DFT results

## wurtzite AlN (space group P63mc), Ge on Al's site next to interstitial H, charge +1, spin 1/2, about Cs symmetry, nucleus: Al with 4 N at 1.88 to 1.96 Å and 1 H at 1.99 Å, 1.99 Å from the atom with the most spin, mean of 2 alike
PBEsol on HSE06 geometries results
remark: this charge is never the stable one
e²qQ/h of ²⁷Al: 6.28 MHz
net unpaired spin inside the atomic Voronoi polyhedron: 0.008 electrons